clean InAs(110), reaction Zn (adatom) + In (top layer) → Zn (top layer) + In (adatom) (incorporation of an adatom), 1.57 nm² cell
functional: r2SCAN+rVV10
mean length of the Zn atom's bonds to the host (as an adatom): 2.59 Å
mean length of the Zn atom's bonds to the host (in the top layer): 2.41 Å

amorphous ternary oxide containing gallium and zinc in a mole ratio of 5 to 1, Ga atom (bonded to 5 O; 2.95 Å from the defect) at interstitial H (charge -1; as a hydroxyl; nearest metals Ga at 2.5 Å, Zn at 2.6 Å, Ga at 2.7 Å, Zn at 2.8 Å and Ga at 3.0 Å)
functional: DFT-r2SCAN
remark: not checked against measurements; a learned potential made the glass; metals trap two of the electrons; without the cell's charged background, about 0.2 eV higher per unit of positive charge; with the core hole its sign may differ
initial-state Ga 1s binding-energy shift (relative to its element's mean in the defect-free film): -0.02 eV
initial-state Ga 1s binding-energy shift (relative to the same atom without the defect): 0.02 eV